DFT results

According to DFT (PBEsol), HgZnTe2 [P-4m2] has a net moment of 0.00 μB/atom.
At the HSE06 hybrid DFT level, Ca2GaGeN [P2_1/m] shows a calculated least direct gap of 1.28 eV.